First-principles data

- HfSe2I2 (C2/m): DSH theoretical energy band gap 2.6 eV
- rhombohedral KLaTl₂I₆ (R3): PBEsol theoretical energy band gap 2.7 eV